Within a collision-limit estimate on PBE0-D3(BJ), the gas-phase reaction Rh(allyl)(CO)3 → Rh(CO)3 + allyl (remark: not checked against measurements) is found to have a log10 of the upper-bound first-order rate constant (s⁻¹) in the high-pressure limit at 200 °C of -4.0, a log10 of the upper-bound first-order rate constant (s⁻¹) in the high-pressure limit at 300 °C of 0.3 and a log10 of the upper-bound first-order rate constant (s⁻¹) in the high-pressure limit at 400 °C of 3.2.